Calculated properties

Q: What does rev-vdW-DF2 give for the band of the symmetric C-H stretch of CH3 bonded to Si (3 modes per cell) at the reacting site before the step O-SiMe3* + Sn(NMe2)4 → O-Sn(NMe2)3* + SiMe3(NMe2) (earlier: SiMe3(NMe2) binds at O-H and loses NMe2 as HNMe2) on α-cristobalite SiO2(101) with a single-silanol density of 4.9 nm⁻² (1.6 nm² surface cell) (remark: not checked against measurements)?
A: The infrared band strength per cell for out-of-plane polarisation is 2.5 km/mol.